compound & space group & case & experiment & method & electron effective mass [electron masses] \\
\hline
ZnSe & P42/mnm & -1.5% biaxial strain in the (100) plane & unstrained ZnSe (phase not stated): electron mass 0.16 m_e (4.2 K, photoluminescence) & DFT (PBEsol) & 0.11 \\